According to PBEsol, WIr2Co in No. 139 has a V/N of 13.5 Å3/atom.
At the r2SCAN level, Ag3TlGa2Se6 in No. 82 shows a bulk modulus B_0 of 53 GPa.